HISS+SOC gives Cs3AlGa2Bi3H3 [R3] (remark: doubtful: the reference from which the result counts may be unsound) a CsGaBiH–CsAlBiH mixing energy (P3m1 endmembers as reference) of 3.080 meV/atom.